Task: estimate the r2SCAN+rVV10 result for ordered Mg0.2Zn0.8Se (P3m1).
Answer: lattice thermal conductivity along a at 300 K by the Boltzmann equation in r2SCAN 13.95 W/(m K), lattice thermal conductivity along b at 300 K by the Boltzmann equation in r2SCAN 13.95 W/(m K), lattice thermal conductivity along c at 300 K by the Boltzmann equation in r2SCAN 8.97 W/(m K), free path beyond which half of the heat is carried at 300 K by the Boltzmann equation in r2SCAN 93.2 nm, mean lattice thermal conductivity with one isotope of each element at 300 K by the Boltzmann equation in r2SCAN 12.95 W/(m K) and share of the heat-carrying phonons' scattering that is by four-phonon collisions at 300 K by the Boltzmann equation in r2SCAN 15.3 %

Q: What does r2SCAN+rVV10 give for a (210) slab of BaInSb (barium indium antimonide) (Pnma)?
A: The surface energy is 0.55 J/m².

Q: What does r2SCAN give for SrGe2 (P-3m1)?
A: The phonon-limited resistivity at 300 K along the best direction in r2SCAN, with any correction for spin-orbit coupling is 44.11 μΩ cm.

Q: What does r2SCAN+rVV10 give for intermetallic Ni4Pd5 (Immm)?
A: The volume is 13.1 Å³ per atom.

Q: What does r2SCAN+U give for HfV2O6 (hafnium vanadium oxide) (P4_2/mnm)?
A: The density is 6.49 g/cm³ and the energy above competing phases is 47 meV/atom.

Q: What does r2SCAN give for Ti3C2N (P-3m1)?
A: The density is 5.07 g/cm³, the energy above competing phases is 7 meV/atom, the cohesive energy is 7.01 eV/atom and the states at Fermi level is 0.22 per eV per atom.

Task: estimate the r2SCAN result for Y2Co5B4 (yttrium cobalt boride) (Fmmm).
Answer: shear modulus 108 GPa and Young's modulus 273 GPa

Task: estimate the r2SCAN, from the optical spectrum result for Zr5GeSb3 (P63/mcm).
Answer: plasma energy of the free electrons 2.76 eV

Q: What does Boltzmann equation in r2SCAN+U, with Ca's mass set to 87.6 give for Ca3Mo2O7 (calcium molybdenum oxide) (Cc) (temperature: 300, mass of: Ca, mass: 87.6) (remark: without scattering by spins)?
A: The lattice thermal conductivity along b at 300 K by the Boltzmann equation in r2SCAN+U, with one element's mass changed is 4.26 W/(m K) and the lattice thermal conductivity along c at 300 K by the Boltzmann equation in r2SCAN+U, with one element's mass changed is 4.73 W/(m K).

Task: estimate the HSE06 result for Mg2HgTe3 (magnesium mercury telluride) (Cmc2_1).
Answer: calculated band gap 2.13 eV

Q: What does r2SCAN give for the (110) surface of BaCuTe2 (P4/nmm)?
A: The surface energy is 0.31 J/m².

Task: estimate the r2SCAN, harmonic result for Zr5Si4 (P41212).
Answer: top of the phonon spectrum by r2SCAN 402 cm⁻¹, lowest phonon among the waves that double the cell (negative if imaginary) by r2SCAN 47 cm⁻¹, ratio of the lowest phonon gap's upper edge to its lower (1 if there is no gap) by r2SCAN 1.06 and harmonic heat capacity per volume at 298 K by r2SCAN 1.994 MJ/(m³·K)